Crystal	Symmetry	System	Theory	Remark	Result
ZnPtSn	F4̄3m, cubic	fixed MgPtSn cell	DFT (LDA)	-	density of states within about 0.2 eV of the Fermi energy 0.401 states/eV per atom; avg. Fermi velocity v_F 10.37 10⁵ m/s
Ti3PtCo2	P4/mmm	-	PBEsol+SOC	-	density of states within about 0.2 eV of the Fermi energy 1.143 states/eV per atom; highest spin magnetic moment among all atomic sites 0.423 Bohr magnetons; highest atom-resolved orbital moment m_L in absolute value 0.018 Bohr magnetons
rock-salt titanium carbide	Fm3̄m, cubic	under uniaxial strain of +2% in the [111] direction, other dimensions fixed	TM	-	density of states within about 0.2 eV of the Fermi energy 0.148 states/eV per atom; energy relative to the unstrained structure 5.523 meV atom⁻¹; stress along the uniaxial loading direction (positive for tension) 9.618 GPa
NiAs-type titanium monosulfide	-	-	DFT (PBEsol)	-	density of states within about 0.2 eV of the Fermi energy 0.571 states/eV per atom; avg. Fermi velocity v_F 2.772 10⁵ m/s; Drude plasma energy ħω_p averaged over directions 3.367 eV; ħω_p,ab 3.328 eV; unscreened plasma frequency along c 3.442 eV; ⟨ρλ⟩ (orientational average) 14.80 10⁻¹⁶ Ω m²
Mg2PtPd	I4/mmm	-	HSE12s	-	density of states within about 0.2 eV of the Fermi energy 0.215 states/eV per atom; avg. Fermi velocity v_F 11.02 10⁵ m/s
LaNi₃Cu₂	P6/mmm, hexagonal	(0001)-plane biaxial strain: +1.2%	MS-B86bl	-	density of states within about 0.2 eV of the Fermi energy 0.594 states/eV per atom
La3Sn2Ga	P-3m1	-	DFT (LDA)	-	density of states within about 0.2 eV of the Fermi energy 0.786 states/eV per atom
HfRhNiSn	F4̄3m, cubic	-	HISS	-	density of states within about 0.2 eV of the Fermi energy 0.449 states/eV per atom; avg. Fermi velocity v_F 5.096 10⁵ m/s; VRH shear modulus G 43.08 GPa; E_VRH 120.2 GPa; elastic stiffness c11 222.3 GPa; elastic stiffness c12 175.1 GPa
Sc₃Pd₂Ni	P4/mmm, tetragonal	uniaxial strain ∥ [110]: -2%	OFR2	-	density of states within about 0.2 eV of the Fermi energy 0.605 states/eV per atom; stress along the uniaxial loading direction (positive for tension) -2.453 GPa
niobium ditelluride (NbTe₂)	R3m, rhombohedral	-	HSE06+D3(BJ)	-	density of states within about 0.2 eV of the Fermi energy 0.664 states/eV per atom; avg. Fermi velocity v_F 3.548 10⁵ m/s
InCuSb	F4̄3m, cubic	-	BEEF-vdW	doubtful	density of states within about 0.2 eV of the Fermi energy 0.474 states/eV per atom; avg. Fermi velocity v_F 9.292 10⁵ m/s
Ga3AlP2Bi2	R3m	-	hybrid DFT (HSE06)	-	density of states within about 0.2 eV of the Fermi energy 0.047 states/eV per atom
SrCuPF	P4/nmm, tetragonal	fixed SrCuAsF cell	DFT (PBEsol)	-	density of states within about 0.2 eV of the Fermi energy 0.344 states/eV per atom
TiPt₂Se₆	P3̄m1, trigonal	at p = 6 GPa	optB86b-vdW	-	density of states within about 0.2 eV of the Fermi energy 0.292 states/eV per atom
Ti₂S	P6₃/mmc, hexagonal	fixed Zr₂S cell	HSEsol	-	density of states within about 0.2 eV of the Fermi energy 0.541 states/eV per atom
ZrRuSe	F4̄3m, cubic	fixed ZrRuTe cell	AM05	-	density of states within about 0.2 eV of the Fermi energy 0.264 states/eV per atom; avg. Fermi velocity v_F 2.511 10⁵ m/s